DFT results

formula & symmetry & theory & bulk modulus [GPa] \\
\hline
Ti$_4$Cr$_2$Ge$_5$ & Ibam & r²SCAN & 120 \\
CaCuSeF & P4/nmm & r²SCAN & 74 \\